{"compound": "hydrogen interstitial close to the amorphous HfO2/amorphous InGa3Zn2O8 interface", "system": "0.6 Å into the amorphous InGa3Zn2O8 from interface 2, bonded to 1 O at charge +1, bonded to 1 Ga + 1 Hf at charge -1", "method": "HISS", "remark": "one site in one model; shallow levels aren't counted", "thermodynamically stable charge state for all Fermi levels in the gap of amorphous InGa3Zn2O8 [e]": 1}